Simulation summary

When orthorhombic Ca<sub>2</sub>Pd<sub>2</sub>Be (Immm, no. 71) is calculated with r2SCAN, the root mean square Fermi velocity is 6.63 10⁵ m/s.

When La2NSeF (I-4m2) is calculated with r2SCAN, the volume per atom is 21.0 Å3/atom.

When orthorhombic Na<sub>2</sub>ZnBr<sub>4</sub> (Pnma, no. 62) is calculated with r2SCAN+rVV10, the calculated density is 3.57 g/cm³, the ΔE vs. competing phases is -2 meV atom⁻¹ and the cohesive energy (E<sub>coh</sub>) is 2.87 eV per atom.

We ran r2SCAN on monoclinic LiCuZrS<sub>3</sub> (P2<sub>1</sub>/m, no. 11) and found that its high-frequency relative permittivity is 7.51.

We ran r2SCAN on monoclinic Hg<sub>2</sub>O (P2<sub>1</sub>/c, no. 14) and found that its volume per atom is 20.4 Å3/atom.

We ran HSE06 on monoclinic Ca<sub>3</sub>UO<sub>6</sub> (P2<sub>1</sub>/c, no. 14) and found that its calculated band gap is 4.07 eV.

When monoclinic Si<sub>7</sub>PH<sub>7</sub> (Pm, no. 6) is calculated with r2SCAN+rVV10, the calculated density is 1.58 g/cm³, the ΔE vs. competing phases is 55 meV atom⁻¹ and the cohesive energy (E<sub>coh</sub>) is 3.55 eV per atom.

We ran r2SCAN on Cd2SbI (P-4m2) and found that its r2SCAN high-frequency relative permittivity is 7.58.

When tetragonal BaCo<sub>2</sub>GeAs (I4mm, no. 107) is calculated with r2SCAN, the volume per atom is 19.9 Å3/atom.

When SrSiH (R-3m) is calculated with linear response in r2SCAN, the electron-phonon interaction constant λ is 0.38.

When LiIO3 (P63) is calculated with r2SCAN (remark: without LO-TO splitting), the highest Γ-point phonon frequency is 816 1/cm. In experiments on it, the highest zone-centre phonon is 848 cm⁻¹ (single crystal, E1 polar mode, Raman).

When rhombohedral ScSbO<sub>3</sub> (R-3, no. 148) is calculated with r2SCAN, of the electrons alone, at long wavelengths, the birefringence is 0.162 and the index of refraction is 1.994.